Simulation summary

According to PBEsol ΔSCF on r2SCAN+rVV10 geometries, a Cl atom (bonded to Hf of the surface) of reacted HCl (split into Cl (on Hf) and H (on O)) on pristine surface of amorphous HfO$_2$ (at a coverage of 0.84/nm²) (remark: not checked against measurements; one small patch, and a learned potential made the glass; other products may be lower) has an E$_B$(Cl 2p3/2) − E$_B$(Cl 2p3/2, Cl bonded to H in HCl gas) of -3.74 eV.